compound	symmetry	case	functional	result
tetragonal La8Ge5Sb	#82	-	hybrid DFT (HSE06)	electronic density of states near the Fermi level (within about 0.4 eV) 0.514 states/eV per atom
triclinic Ta9As2Te16	#1	middle pair	HISS	electronic density of states near the Fermi level (within about 0.4 eV) 0.261 states/eV per atom
tetragonal CaAu4Ag2	#139	-	hybrid DFT (HSE06)	electronic density of states near the Fermi level (within about 0.4 eV) 0.279 states/eV per atom
cubic TiCu2	#227	manganese incorporated on the copper sublattice (Mn_Cu), 1/16 substitution	DFT (r2SCAN)	electronic density of states near the Fermi level (within about 0.4 eV) 0.901 states/eV per atom; spin polarisation near the Fermi level 24.38 %; largest on-site spin moment 3.633 Bohr magnetons
trigonal WMoCr	#156	-	DFT-LDA	electronic density of states near the Fermi level (within about 0.4 eV) 0.641 states/eV per atom
Ir2NiCu2Al3	Cmm2	neutral N interstitial, 32-atom cell	r²SCAN+rVV10+SOC	electronic density of states near the Fermi level (within about 0.4 eV) 0.470 states/eV per atom
trigonal HfTiGaC	#164	germanium incorporated on the carbon sublattice (Ge_C) (next to 6 Ti), 1/8 substitution	r²SCAN+D3(BJ)-ATM	electronic density of states near the Fermi level (within about 0.4 eV) 0.359 states/eV per atom
tetragonal Ca2RhNiGe2	#115	neutral vacancy on the nickel sublattice (V_Ni), 24-site supercell	TASK	electronic density of states near the Fermi level (within about 0.4 eV) 0.624 states/eV per atom
tetragonal Ca4ZnAl	#123	-	r²SCAN+D3(BJ)	electronic density of states near the Fermi level (within about 0.4 eV) 0.653 states/eV per atom
L12 ZrPt3	-	-	vdW-DF2	electronic density of states near the Fermi level (within about 0.4 eV) 0.382 states/eV per atom
rhombohedral Mg4NiCu2	#166	-	OFR2	electronic density of states near the Fermi level (within about 0.4 eV) 0.389 states/eV per atom
tetragonal NbSn2	#140	-	r²SCAN+rVV10	electronic density of states near the Fermi level (within about 0.4 eV) 0.550 states/eV per atom